Simulation summary

ωB97M-V/SMD//B3LYP-D4 with no outer waters predicts that Fe(C₃H₂O₄)₃³⁻ (aq) (octahedral, sextet, ligand bound by 6 carboxyl O; ligand, in any protonation state: malonate) has a minimum Wiberg bond order between Fe and a carboxyl O of the ligand of 0.27 and a maximum Fe–O(carboxyl) Wiberg bond index (WBI) of 0.28.